formula; case; functional; remark; log10(A / s⁻¹) for the reaction from the adsorbed state at 250 °C; log10 of the forward rate constant from the adsorbed state (s⁻¹) at 250 °C
clean TiN (100) facet; "reaction [C6H6N]* + LaCp3 → C5H5* + [C6H6N]La(C5H5)2 (LaCp3 = tris(cyclopentadienyl)lanthanum) at a full inhibitor layer of aniline (bound by aniline → C6H6N* + ½ H2; 4.5 per nm²), 1.78 nm² supercell, gas pressure 10 Pa"; transition-state theory on r²SCAN+rVV10; "not checked against measurements; an inhibitor lifts off the surface, over an unknown barrier; from a constrained structure, not a true saddle; its electronic state is in doubt; with estimated vibrations"; 12.7; -16.0
clean tungsten (110) surface; "reaction AlEt3 → AlEt2* + Et* (AlEt3 = triethylaluminium) at a full inhibitor layer of butanethiol (bound by BuSH → C4H9S* + ½ H2; 6.1 per nm²), 1.48 nm² supercell, gas pressure 10 Pa"; transition-state theory on r²SCAN+rVV10; "not checked against measurements; from a constrained structure, not a true saddle; with estimated vibrations"; 10.1; -33.5